Simulation summary

Within PBE+D3(BJ), WSSe (Pm) is found to have a lowest optical phonon at the zone centre (negative if imaginary) of 27.11 cm⁻¹.
Within BLYP, LuGa3 (Pm-3m, cubic) (uniaxial strain ∥ [111]: +3%) is found to have a lowest optical phonon at the zone centre (negative if imaginary) of 37.15 cm⁻¹.
TaNbP2 (Imm2) was studied in PET-MAD-S 1.6+D3(BJ) (machine-learned potential), where its lowest optical phonon at the zone centre (negative if imaginary) equals 151.8 cm⁻¹.
SrCaZr2O6 (P4/mmm, tetragonal) was studied in MACE-MPA-0+D3(BJ) (machine-learned potential), where its lowest optical phonon at the zone centre (negative if imaginary) equals -144.6 cm⁻¹.
Within PET-OMAD-S+D3(BJ) (machine-learned potential), Al3Ga3As4Bi2 (Cm, monoclinic) is found to have a lowest optical phonon at the zone centre (negative if imaginary) of 34.10 cm⁻¹.
Within GGA-PBE, LiAgO (F-43m, cubic) is found to have a lowest optical phonon at the zone centre (negative if imaginary) of -63.34 cm⁻¹.
LaCu4Al8 (I4/mmm, tetragonal) was studied in PET-MAD-S 1.6 (machine-learned potential), where its lowest optical phonon at the zone centre (negative if imaginary) equals 92.83 cm⁻¹.
SnWO5 (Pm, monoclinic) was studied in GGA-PBEsol, where its lowest optical phonon at the zone centre (negative if imaginary) equals -102.5 cm⁻¹.
CsRe2P2 (I4/mmm, tetragonal) was studied in PET-OMat-S (machine-learned potential), where its lowest optical phonon at the zone centre (negative if imaginary) equals 49.36 cm⁻¹.
InBP2 (P3m1) was studied in PET-OMat-S (machine-learned potential), where its lowest optical phonon at the zone centre (negative if imaginary) equals 97.98 cm⁻¹.
GaAl2P3 (P3m1) (on the lattice of GaAl2As3) was studied in DFT-LDA, where its lowest optical phonon at the zone centre (negative if imaginary) equals 89.33 cm⁻¹.
In2GaAlN4 (P2_1, monoclinic) (shear strain of +1.5% between the [100] and [010] directions) was studied in PET-MAD-S 1.6 (machine-learned potential), where its lowest optical phonon at the zone centre (negative if imaginary) equals 104.1 cm⁻¹.